Computed values

formula  space group  case  method  remark  result
the gas-phase abstraction SiCl(CH3)3 + CF3 → SiCl(CH2)(CH3)2 + CHF3  -  -  transition-state theory with Eckart tunneling on ωB97M-V//ωB97X-D3(BJ)  -  log₁₀[k<sub>∞</sub>(100 °C)/(cm³ molec⁻¹ s⁻¹)] -18.0; log₁₀[k<sub>∞</sub>(200 °C)/(cm³ molec⁻¹ s⁻¹)] -17.3; log₁₀[k<sub>∞</sub>(300 °C)/(cm³ molec⁻¹ s⁻¹)] -16.8; log₁₀[k<sub>∞</sub>(400 °C)/(cm³ molec⁻¹ s⁻¹)] -16.3
surface reaction CH<sub>3</sub>CH<sub>2</sub>I_ads → CH<sub>3</sub>CHI_ads + H_ads on Mo(110) with 10.7 × 10¹⁴ cm⁻² of preadsorbed O  -  lateral cell area: 1.12 nm²  harmonic transition-state theory on optB88-vdW//rev-vdW-DF2  the same calculation in rev-vdW-DF2 missed its lab check on clean surfaces' barriers; the layer has a lower arrangement that the search missed; the layer rearranges into a higher form than its reference, and a lower one may exist; any barrier to entering the layer is left out; further bonds break past the saddle  log10 of the reactive sticking probability at 300 °C, assuming no blocking by the layer -3.5
amorphous phase of In-Ga-Zn-O with 5:1:3 cation stoichiometry  -  In atom (bonded to 6 O at 2.14 to 2.46 Å), quenched sample no. 5, free of defects  LAK on r²SCAN geometries  such values missed their lab check, which had only other elements; a learned potential made the glass  nuclear quadrupole interaction constant C_Q(¹¹⁵In) 143 MHz
Fe-doped wurtzite AlN with Fe on 8.33% of cation sites  -  single-domain, fully relaxed Al<sub>44</sub>Fe<sub>4</sub>N<sub>48</sub> supercell, one special quasi-random structure  r²SCAN+rVV10  not checked against measurements  elastic stiffness constant C<sub>11</sub> 392 GPa; elastic stiffness constant C<sub>12</sub> 142 GPa; elastic stiffness constant C<sub>13</sub> 113 GPa; elastic stiffness constant C<sub>33</sub> 370 GPa; elastic stiffness constant C<sub>44</sub> 115 GPa
amorphous phase of In-Ga-Zn-O with 4:1:1 cation stoichiometry  -  O atom (bonded to 3 In and 1 Zn at 1.98 to 2.37 Å), quenched sample no. 5, free of defects  LAK on r²SCAN geometries  such values missed their lab check; a learned potential made the glass  ¹⁷O quadrupole coupling constant (C_Q) 1.23 MHz
CO_ads on iridium (100)  -  -  detailed balance with unit sticking on r²SCAN+rVV10//rev-vdW-DF2  the same calculation in rev-vdW-DF2 missed its lab check on binding energies  log10(k<sub>des</sub>/s⁻¹) at 200 °C -10.0; log10(k<sub>des</sub>/s⁻¹) at 300 °C -5.6; log10(k<sub>des</sub>/s⁻¹) at 400 °C -2.5
β-Ga<sub>2</sub>O<sub>3</sub>  -  N–N complex (N<sub>O</sub>–N<sub>O</sub>), Q = +2, O site with 3 nearest neighbours, 1̄ point symmetry  r²SCAN  -  N-N bond distance at the defect site 1.241 angstrom; net integrated spin magnetization 0 μ_B
Si(100)-(2×1), with one H on each dimer atom  -  C atom (in C5H7CuO2; bonded to H and 2 C) of the adsorbed product of the step Si-H* + Cu(acac)2 → Si-Cu(acac)* + Hacac, coverage 0.85 per nm²  PBEsol ΔSCF on r²SCAN+rVV10 geometries  its lab check passed, but had no case like this; the product may have lower forms  C 1s BE (vs. E<sub>vac</sub> of the adsorbate-free surface, one-point calibration to experiment) 288.66 eV
gas-phase ion-pair formation e⁻ + MoCpMe2 → MoCpMe⁺ + CH3⁻ + e⁻  -  -  CCSD(T)//ωB97X-D3(BJ)  not checked against measurements; a ground state's spin is unsure  thermochemical onset at 0 K 8.49 eV
CH<sub>2</sub>CCH* dissociation to CH<sub>2</sub>* + CHC* on NiAl(100)-Al  -  -  harmonic transition-state theory on r²SCAN+rVV10//rev-vdW-DF2  the same calculation in rev-vdW-DF2 missed its lab check on barriers  200 °C forward rate constant, log10(k/s⁻¹) -7.7; 300 °C forward rate constant, log10(k/s⁻¹) -4.0; 400 °C forward rate constant, log10(k/s⁻¹) -1.4; log10 of the backward rate constant in site⁻¹ s⁻¹ at 300 °C and unit coverages -2.3
V_O–2H complex near the interface of a-ZrO<sub>2</sub> on a-Al<sub>2</sub>O<sub>3</sub>  -  within non-crystalline Al<sub>2</sub>O<sub>3</sub>, 0.1 Å from interface no. 1  HSE06  one site in one model; includes a wider rearrangement of the stack; a lower structure may be missing; the passivant doesn't stay bonded at the defect; not checked against measurements  binding energy (positive if bound) relative to 2 separate atoms of interstitial H 4.7 Å into the amorphous Al<sub>2</sub>O<sub>3</sub>, Fermi level at the VBM of amorphous ZrO<sub>2</sub> 0.26 eV; binding energy, positive = bound, referenced to 2 separate H interstitial atoms 4.7 Å into the amorphous Al<sub>2</sub>O<sub>3</sub>, at E<sub>F</sub> = E<sub>mid</sub>(a-ZrO<sub>2</sub>) 0.26 eV
Br-substituted rutile SnO<sub>2</sub>(110) (initially bare, 7.0 O/nm² replaced, 2 Br per O)  -  reaction O(surface) + 2 HBr(g) → 2 Br(surface) + H2O(g), A = 1.29 nm² per surface cell  RPBE//r²SCAN+rVV10  not checked against measurements; a rebuilt layer, which a real surface needn't reach; sensitive to the slab's thickness  mean differential reaction energy over the range from zero to this coverage -0.71 eV; mean differential reaction energy over the coverage step from 4.7 per nm² to this coverage -1.25 eV
Rh(CO)<sub>2</sub>_ads on rhodium (100)  -  -  RPBE//rev-vdW-DF2  the same calculation in rev-vdW-DF2 missed its lab check  ΔE<sub>f</sub> [Rh(s), CH<sub>4</sub>(g), H<sub>2</sub>O(g), H<sub>2</sub>(g) reference] 2.74 eV
amorphous HfO2 with 6.7 OH per nm²  -  surface Hf atom (bonded to 6 O, and to Cl of the adsorbate; 1.3 Å below the adsorbate-free surface's top heavy atom) beside reacted SiMe2Cl2 (split into C2H6ClSi (on O) and Cl (on Hf)), coverage 0.84 per nm²  PBEsol ΔSCF on r²SCAN+rVV10 geometries  its lab check passed, but had no case like this; one small patch, and a learned potential made the glass; its calibration, in a metal, may not carry over; other products may be lower; less sure for a transition metal in a compound  Hf 4f7/2 BE (vs. E<sub>vac</sub> of the adsorbate-free surface, one-point calibration to experiment) 20.99 eV
amorphous In-Ga oxide (In:Ga = 1:5)  -  O atom (bonded to 3 Ga; 1.96 Å from the defect) at interstitial H (charge +1; as a hydroxyl; nearest metals Ga at 2.4 Å, Ga at 2.5 Å, Ga at 2.6 Å, Ga at 2.8 Å and Ga at 3.1 Å)  LAK on r²SCAN geometries  such values missed their lab check; a learned potential made the glass; includes a lasting rearrangement of the glass  ¹⁷O quadrupole coupling constant (C_Q) 5.10 MHz
Pca2₁ HfO<sub>2</sub> with Y on 9.38% and V on 9.38% of the cation sites  -  fully relaxed at zero stress, one Hf<sub>26</sub>Y<sub>3</sub>V<sub>3</sub>O<sub>64</sub> special quasirandom structure, uniform switching path that exchanges the polar and spacer layers  r²SCAN+rVV10  another path to the same state is lower  volume per cation at the transition state 35.13 Å3; calculated E<sub>g</sub> (at the transition state) 2.46 eV
aqueous Ga(OH)<sub>2</sub>(H<sub>2</sub>O)-AsH<sub>2</sub> + HCl reaction (Ga–As cleavage, GaAs cluster model)  -  3 extra explicit H2O, [preassociated etchant] = 1 M, via initial coordination of the entering group to the metal  ωB97M-V/C-PCM//B3LYP-D4  this method missed its lab check; in ωB97M-V/SMD it lies below a neighboring minimum, so is no barrier from that side; includes the metal's uptake of water; the metal may hold too few waters  free energy of the third transition state (Ga-As bond breaking) with respect to the isolated reactants at 25 °C -27.6 kJ/mol
TiSi<sub>2</sub>  Fddd  randomly distributed Cr_Ti substitutional defects, concentration 9% on the titanium sublattice, 2.9 per 100 sites overall  r²SCAN on PBEsol geometries  -  Fermi-level DOS per atom 0.29 states/(eV atom)
the aqueous cleavage of the Si-Ge bond of Si(GeH3)(OH)2-GeH3 (a cluster model of SiGe) by F⁻  -  no further explicit waters, etchant at 1 mol/L, associative path  ωB97M-V/SMD//B3LYP-D4  this method missed its lab check; with so few waters the separated reactants lie too high, so the etchant seems too reactive  relative electronic energy of the product complex (separated reactants set to zero) -145.7 kJ/mol
clean Si0.5Ge0.5(001)-2×1  -  gain peak (mostly the Si-H stretch of SiH3 bonded to Si; the higher in wavenumber of 2 such) in the infrared difference spectrum (after less before, reacting groups only, field normal to the surface, 20 cm-1 line width) of the step Si2H6(g) → Si2H5* + H* (at the two atoms of one dimer (bare Si and bare Si)), 2.5 nm² cell  r²SCAN+rVV10  not checked against measurements; the product may have lower forms  IR intensity gain per cell, expressed as a single line of equal peak height 48 km/mol
amorphous InZnO_x (In/Zn = 1/3)  -  Zn atom (with a share of the trapped electrons; neighbours O at 1.94 and 2.10 Å; H at 1.89 Å; nearest metal Zn at 2.47 Å; 1.53 Å from the defect) at an O vacancy holding one H (charge -1; as H on metal; the missing O was bonded to 1 In and 3 Zn; nearest metals Zn at 1.5 Å, Zn at 1.9 Å, In at 2.2 Å, Zn at 2.7 Å and Zn at 2.9 Å)  r²SCAN  a learned potential made the glass; it may ionize in a larger cell; metals trap two of the electrons, and in HSE06 such forms are almost never as stable as charge +1  change in s-orbital occupation in the atomic sphere relative to the same atom in the defect-free structure 0.07
Ga_As near the Al<sub>2</sub>O<sub>3</sub>/cation-terminated In<sub>0.5</sub>Ga<sub>0.5</sub>As(001) interface  -  In<sub>0.5</sub>Ga<sub>0.5</sub>As side of interface 1 (upper cation-terminated (001) face, against Al<sub>2</sub>O<sub>3</sub>), 8.0 Å deep, coordinated by 2 Ga + 2 In  HISS  one site in one model; the same calculation in HSE06 missed its lab check  U_eff = E(q+1) + E(q−1) − 2E(q) at q = +1 0.31 eV; U_eff = E(q+1) + E(q−1) − 2E(q) at q = 0 0.54 eV; U_eff = E(q+1) + E(q−1) − 2E(q) at q = -1 0.41 eV
saddle point for N migration into the Al-terminated (110) surface of Al<sub>3</sub>Ti  -  1.4 nitrogen atoms nm⁻², on the path linking the energetically preferred shallow (≤ 2.15 Å) and deeper (2.15–5 Å) subsurface positions  rev-vdW-DF2  -  lower transverse-mode frequency of nitrogen in the rigid-lattice approximation 493 cm⁻¹; ν<sub>⊥</sub>(N) (higher of two modes perpendicular to the path, fixed host) 646 cm⁻¹
amorphous GaZnO_x (Ga/Zn = 5/1)  -  O atom (neighbours Ga at 1.84 Å (which has 4 O), Zn at 2.04 Å (3 O), Zn at 2.06 Å (4 O), Zn at 2.10 Å (5 O); 2.65 Å from the defect) at an O vacancy (charge 0; the missing O was bonded to 1 Ga and 2 Zn; nearest metals Ga at 1.5 Å, Zn at 1.6 Å, Zn at 2.5 Å, Ga at 3.2 Å and Ga at 3.5 Å)  HSE06 on r²SCAN geometries  such values missed their lab check; a learned potential made the glass  ¹⁷O quadrupole coupling constant (C_Q) -4.51 MHz; quadrupolar asymmetry parameter η<sub>Q</sub> 0.12